DFT results

vacuum-separated ZrO$_{2}$ (010) slab containing 6 cation layers and constructed from the monoclinic structure (space group P21/c), with 1 × (O replaced by 2 Cl) on each face per 27 Å² cell by one-shot HSE06 on r²SCAN+rVV10 orbitals and geometries (remark: not checked against measurements; the k-mesh can miss a band edge) → ionisation energy (mean of both faces) 8.57 eV, electron affinity (mean of both faces) 4.03 eV, calculated band gap (counting any surface states) 4.5 eV
gaseous TiCpCl, name: chloro(cyclopentadienyl)titanium by ωB97M-V//ωB97X-D3(BJ) (remark: a ground state's spin is unsure) → change in the anion's energy on relaxing from the neutral's geometry -0.05 eV
H-covered Ge(001)-2×1, reaction SiH2Cl2(g) + H* → SiHCl2* + H2(g) (exchange with a surface group; the two bonds swap partners) at a surface Ge atom, 2.56 nm² cell by HSE06-D3(BJ)//r²SCAN+rVV10 (remark: not checked against measurements) → adsorption energy before reaction (negative if bound) -0.39 eV, reaction energy (from the separated reactants to the separated products) -0.59 eV, reaction energy (from the separated reactants to the adsorbed products, before desorption) -0.68 eV, desorption energy of the gaseous product 0.10 eV
NbReSi (Ima2), r2SCAN structure, axes c < a < b by r²SCAN + Boltzmann transport with a constant mean free path (remark: not checked against measurements) → transverse orbital magnetoresistance Δρ/ρ (averaged over three axes, with field times mean free path at 100 T nm) 2.0 %, transverse orbital magnetoresistance Δρ/ρ (averaged over three axes, with field times mean free path at 1000 T nm) 64 %, longitudinal orbital magnetoresistance Δρ/ρ (averaged over three axes, with field times mean free path at 100 T nm) 0.69 %, longitudinal orbital magnetoresistance Δρ/ρ (averaged over three axes, with field times mean free path at 1000 T nm) 15 %
the reaction CH3CNC* → CH2CNC* + H* on Rh(111) by RPBE//rev-vdW-DF2 → activation barrier from the adsorbed reactant 0.91 eV
low-density a-InGaZnO$_{4}$ (ρ = 4.75 g/cm³), Zn atom (bonded to 4 O at 1.94 to 2.11 Å), defect-free, quenched sample 6 by LAK on r²SCAN geometries (remark: such values missed their lab check; a learned potential made the glass; the sign means little, as η is near 1) → quadrupole coupling C_Q of ⁶⁷Zn -21.8 MHz
gaseous OsBr3⁺, triplet, cation of: osmium tribromide by ωB97X-D3(BJ) → Os-Br distance (center to ligand) 2.246 Å, Br-Os-Br angle 120 degrees
aqueous-phase HCl attack cleaving the Sn–N linkage of the Sn(OH)$_{3}$-NHSn(OH)$_{3}$ cluster representing an oxidized tin nitride surface, 3 further explicit waters, etchant at 1 mol/L, its parts already together, a path on which the metal first binds the new group by r²SCAN-D4/SMD//B3LYP-D4 (remark: this method missed its lab check; includes the metal's uptake of water; the metal may hold too few waters; forms with a further bridge, which can be much lower, were left out) → Gibbs energy of the reactant complex relative to the separated reactants (25 °C) -120.1 kJ/mol, Gibbs energy of the first transition state relative to the separated reactants (Sn-Cl forms, 25 °C) -101.2 kJ/mol, Gibbs energy of the intermediate relative to the separated reactants (with the bond whole and a new group other than water on the metal, 25 °C) -140.5 kJ/mol, Gibbs energy of the second transition state relative to the separated reactants (Sn-N breaks, 25 °C) -85.6 kJ/mol, Gibbs energy of the product complex relative to the separated reactants (25 °C) -137.0 kJ/mol
vacuum-separated Hf$_{0.5}$Zr$_{0.5}$O$_{2}$ (101) slab containing 8 cation planes and constructed from the non-centrosymmetric orthorhombic structure (space group Pca2_1), polar axis c, Hf and Zr in alternate planes, at +3% biaxial strain, bare by r²SCAN+rVV10 (remark: not checked against measurements; it may have no barrier to the lower form; only metastable) → mean bond length of O bound to 2 cations (at the polarization's positive face) 2.01 Å, mean Bader charge of O bound to 2 cations (at the polarization's positive face) -1.27 e, mean bond length of O bound to 3 cations (at the polarization's positive face) 2.12 Å, mean Bader charge of O bound to 3 cations (at the polarization's positive face) -1.33 e
gas-phase reaction [Sc(OEt)3]2 → 2 Sc(OEt)3 by a collision-limit estimate on ωB97M(2)//PBE0-D3(BJ) (remark: not checked against measurements) → log10 of an upper bound on the high-pressure rate constant in s⁻¹ (200 °C) -7.4, log10 of an upper bound on the high-pressure rate constant in s⁻¹ (300 °C) -2.0, log10 of an upper bound on the high-pressure rate constant in s⁻¹ (400 °C) 1.8
hexagonal close-packed ruthenium (0001) with a thin melt-quenched Al$_{2}$O$_{3}$ cap layer, layer of 49 atoms per nm², mean of 2 samples, 101 Å² surface cell by LAK + Boltzmann transport (remark: the same calculation in r2SCAN missed its lab check; a learned potential made the layer) → diffuseness 1 - p of electron scattering (share of drift momentum lost, 0 if specular) 0.496, added resistivity times thickness per surface of a thick film 3.56 μΩ cm nm
clean NiSi(010) (Pnma setting, b the shortest axis), surface Ni atom (bonded to 5 Si, and to W of the adsorbate; 0.1 Å below the adsorbate-free surface's top heavy atom) beside reacted WCl6 (split into Cl4W (on Ni and Si) and 2 × Cl (on Si)), coverage 0.89 per nm² by PBEsol ΔSCF on r²SCAN+rVV10 geometries (remark: its lab check passed, but had no case like this; the thin slab distorts; the surface is metastable, as it has a lower form; its calibration, in a metal, may not carry over; other products may be lower) → core-level Ni 2p3/2 binding energy (from the Fermi level, calibrated to one measured line) 853.20 eV
gaseous RuF2Cl2⁺, doublet, cation of: dichlorodifluororuthenium by PBE0-D3(BJ)//ωB97X-D3(BJ) → electronic energy of the quartet relative to the doublet 0.08 eV
diamond cubic Si (Fd-3m), Ge on Si's site next to interstitial Cl, charge +1, C1 symmetry, local vibrational mode: the only one, an asymmetric Si-Cl-Si stretch by DFT-r2SCAN (remark: may depend on the cell's size and k-points) → isotope shift of the harmonic wavenumber (³⁷Cl in place of ³⁵Cl at the defect's Cl) -1.6 cm-1
atomic H adsorbed on 4H-SiC(0001), with one OH on each top Si atom, coverage 1.02 per nm² by r²SCAN+rVV10 (remark: an idealized termination) → net Bader charge on the adsorbate 0.01 e, vacuum level shift on adsorption 0.03 eV, magnitude of the adsorbate's Hirshfeld spin moment 0.91 μB
second intermediate in the aqueous cleavage of the Ga-O bond of Ga(OH)2(H2O)-OZn(OH)(H2O)2 (a cluster model of an oxide of In, Ga, Zn or Sn, such as IGZO or ITO) by oxalic acid, 3 further explicit waters, etchant at 1 mol/L, a path on which the metal first binds the new group; at this point: with the bond whole and a new group other than water on the metal by B3LYP-D4/C-PCM → Ga-O distance (bond to the leaving group) 1.954 Å
gas-phase dissociative ionization e⁻ + RuEt(CO) → RuEt + CO⁺ + 2 e⁻ by PBE0-D3(BJ)//ωB97X-D3(BJ) (remark: not checked against measurements; a species has a lower, rearranged form) → thermochemical threshold energy at 0 K 16.43 eV
wurtzite GaN (P6$_{3}$mc), Cr at the Ga position ($\mathrm{Cr_{Ga}}$), in its lowest form at each charge by HSEsol (remark: not checked against measurements) → lowest principal value of the elastic dipole (positive if it expands the crystal) (charge -1, Fermi level at the valence band top) 4.7 eV, middle principal value of the elastic dipole (positive if it expands the crystal) (charge -1, Fermi level at the valence band top) 5.5 eV, highest principal value of the elastic dipole (positive if it expands the crystal) (charge -1, Fermi level at the valence band top) 5.5 eV
step in which adsorbed RuF₅ and adsorbed Si react to give adsorbed RuF₄ and adsorbed SiF on Ru(0001) by r²SCAN+rVV10//rev-vdW-DF2 (remark: this method puts whole depositions too far uphill) → reaction energy (each species adsorbed separately) -1.63 eV
La7Rh3 (P63mc), r2SCAN structure by r²SCAN with spin–orbit coupling + Boltzmann transport with a constant relaxation time (remark: the same calculation in r2SCAN missed its lab check on Hall coefficients for a constant mean free path) → ordinary weak-field Hall coefficient at 295 K (negative if electron-like) (field along a) 3.88 ×10⁻¹⁰ m³/C, ordinary weak-field Hall coefficient at 295 K (negative if electron-like) (field along c) 2.08 ×10⁻¹⁰ m³/C, ordinary weak-field Hall coefficient at 295 K (negative if electron-like) (averaged over directions) 3.28 ×10⁻¹⁰ m³/C
isolated neutral Cu–Ga atom pair, lowest electronic state found, relative to the separate atoms by scalar-relativistic LDA (remark: not checked against measurements) → interaction energy (0.25 Å apart) 9275.9 eV, interaction energy (0.3 Å apart) 6056.0 eV, interaction energy (0.35 Å apart) 4092.7 eV, interaction energy (0.4 Å apart) 2752.5 eV, interaction energy (0.45 Å apart) 1912.1 eV, interaction energy (0.5 Å apart) 1374.6 eV
extra strontium atom in CH$_{2}$-bridged organosilicate glass (SiCOH) with a CH$_{2}$ bridge fraction of 0.25, mean over cells' lowest sites by HSE06 on r²SCAN geometries (remark: not checked against measurements; the glass is a bond-switching model) → transition level above valence band (+2/0) 3.96 eV
a-Al$_{2}$O$_{3}$ (7.2 OH/nm²), reaction O-H* + BuCHCH2 → O-(BuCHCH2·H)* (BuCHCH2 = 1-hexene), 1.11 nm² cell by rev-vdW-DF2//r²SCAN+rVV10 (remark: not checked against measurements; one patch of a glass that a learned potential made; the slab has a lower form) → reaction energy (from the separated reactants to the adsorbed products) -0.89 eV
clean (100) surface of TiN, bis(tert-butylimido)bis(dimethylamido)molybdenum adsorbed on a full inhibitor layer of butanethiol (bound by BuSH → C4H9S* + ½ H2; 5.6 per nm²), 1.78 nm² cell by r²SCAN+rVV10 (remark: the reference layer relaxed to a lower form) → shortest distance from the molecule's H to an inhibitor's H 2.22 Å, height of the precursor's Mo above the undisturbed layer's top heavy atom 4.5 Å, net Bader charge of the adsorbed molecule 0.01 e
second transition state in the aqueous cleavage of the Ge-O bond of Ge(OH)2F-OSiH3 (a cluster model of SiGe's oxide) by HCl, 3 further explicit waters, etchant at 1 mol/L, its parts already together, associative path; at this point: H transfer by ωB97M-V/SMD//B3LYP-D4 → Ge-O Wiberg bond order (bond to the leaving group) 0.44, intrinsic atomic orbital charge on the central Ge 1.62 e, intrinsic atomic orbital charge on the leaving O -0.88 e
isolated neutral Y–Ba atom pair, lowest electronic state found, relative to the separate atoms by scalar-relativistic ωB97M-V (remark: not checked against measurements) → interaction energy (2.4 Å apart) 1.568 eV, interaction energy (2.6 Å apart) 0.749 eV, interaction energy (2.8 Å apart) 0.371 eV
gaseous FeO, name: iron monoxide by B2GP-PLYP-D3(BJ)//ωB97X-D3(BJ) (remark: not checked against measurements) → vertical electron affinity 1.81 eV, adiabatic electron affinity 1.89 eV
substitutional Nb at the Sc site 0.2 Å below the Al/Sc-terminated Al$_{3}$Sc(111) surface by RPBE on rescaled rev-vdW-DF2 geometries (remark: the same calculation in rev-vdW-DF2 missed its lab check on pure metals; run without spin, though it may be magnetic) → substitution energy (Nb taken from solid Nb, Sc returned to solid Sc) 0.17 eV, segregation energy (from the like site 4.9 Å deep, negative if this site is favored) -0.30 eV
gas-phase reaction Mo(NMe2)4 → Mo(NMe2)3 + NMe2 by CCSD(T)//PBE0-D3(BJ) (remark: not checked against measurements) → bond dissociation enthalpy at 298 K 302.1 kJ/mol
Cl_O defect in a-Ga-Zn-O (Ga/Zn = 5/1), at an O site originally bonded to Ga at 1.87 Å, Ga at 1.93 Å, Ga at 1.95 Å by DFT-HSE06 (remark: a learned potential made the glass; not checked against measurements; one site in one model; includes a lasting rearrangement of the glass) → transition level below conduction band (+1/-1) -0.02 eV
In$_{4}$AsP$_{3}$ (P-43m), B interstitial ($\mathrm{B_{i}}$), an ordered alloy by HSE06 + a hydrogenic model with r²SCAN's band mass (remark: a lower state may be missing; this method missed its lab check) → transition level above valence band (+1/0) 1.15 eV, transition level below conduction band (+1/0) 0.00 eV
a shorted capacitor of tetragonal (P4mm) PbTiO3 (001) between Ag(001) electrodes, 17 cation planes thick, ending in PbO, fcc Ag strained to fit the film, abrupt single-domain model by r²SCAN+rVV10 (remark: not checked against measurements) → mean out-of-plane polar cation-anion offset in the bulk 0.41 Å